{"formula": "sodium tetrathioarsenate", "sg": "No. 31", "xc": "DFT (r2SCAN)", "lowest zone-center optical phonon frequency (negative if imaginary) [cm⁻¹]": 38.10}